Calculated properties

[r2SCAN+rVV10] a single Ag adatom on Ir(111) under 1.5% of biaxial tension (remark: the program warned about an electronic state): distance to the nearest Ir atom (at the easiest hop's saddle) = 2.65 Å, height above the clean surface's outermost atom (at the easiest hop's saddle) = 2.23 Å, Bader charge (at the easiest hop's saddle) = 0.25 e, magnitude of its Hirshfeld spin moment (at the easiest hop's saddle) = 0.00 μB